Simulation summary

Within ωB97M-V/SMD//B3LYP-D4 with no outer waters, the aqueous conversion of [La(C6H4O2)(H2O)7]⁺ (capped square antiprismatic, singlet, ligand bound by 2 phenolic O) to [La(C6H4O2)(H2O)5]⁺ (capped octahedral, singlet, ligand bound by 2 phenolic O) (balanced by liquid water; ligand, in any protonation state: catecholate) (remark: not checked against measurements) is found to have a standard Gibbs energy difference (products − reactants) at 25 °C of 0.5 kJ mol⁻¹.